DFT results

compound, symmetry, case, functional, remark, result
3C-silicon carbide, "F-43m, #216", "C-on-Si antisite next to a B substitutional on Si, 3C polytype, charge 0, Cs symmetry, local vibrational mode: the highest of 6, mostly of atoms other than the defect's C and B, in a phonon gap", r²SCAN, -, fraction of the mode's kinetic energy on a C atom 1.65 Å from the defect's B atom (2nd largest fraction among 3 such atoms) 0.04; fraction of the mode's kinetic energy on a C atom 1.65 Å from the defect's B atom (3rd largest fraction among 3 such atoms) 0.03
gas-phase ion-pair formation e⁻ + Hf(SiH3)(NMe2)3 → Hf(NMe2)3⁺ + SiH3⁻ + e⁻, -, -, r2SCAN-D4//ωB97X-D3(BJ), not checked against measurements, "Eth (thermochemical, 0 K) 6.92 eV"